DFT results

PBEsol ΔSCF on r2SCAN+rVV10 geometries gives a C atom (in C2H5S; bonded to 3 H and C) of the adsorbed product of the step EtSH → SEt* + H* (EtSH dissociates at a bond to H) on clean W(110) (at a coverage of 0.88/nm²) (remark: its lab check passed, but had no case like this; the product may have lower forms) a C 1s core-level binding energy relative to EF (calibrated against one experimental peak) of 285.02 eV.
rev-vdW-DF2//r2SCAN+rVV10 gives the reaction InMe3 → InMe2* + Me* (dissociative adsorption) on clean Cu(111) (cell cross-section 0.88 nm² parallel to the surface) (remark: not checked against measurements) an adsorption energy before reaction (negative if bound) of -0.80 eV and an E(product) − E(separated reactants) of -1.31 eV.
rev-vdW-DF2//PBE0-D3(BJ) predicts that the gas-phase reaction Zn(C2H5)I → ZnHI + C2H4 (remark: not checked against measurements) has a ΔH_298K of reaction of 103.5 kJ mol⁻¹.
PBEsol on r2SCAN+rVV10 geometries gives Y substituting for Hf paired with an O vacancy at the 180° domain wall on (100) in polar orthorhombic (Pca2₁) Hf0.5Zr0.5O2 (unchanged tetragonal pattern, no offset of the polar layers, alternating (001) cation layers, defect complex of charge +1 at (0, 0, 0) and (0.25, -0.25, -0.25) in the nonpolar parent's unit cell, 3-coordinated O site, one complex per 51 Å² of domain wall) (remark: not checked against measurements; uncorrected for its images' field, which can attract the wall) an energy difference between the two domains (absolute value) of 0.205 eV.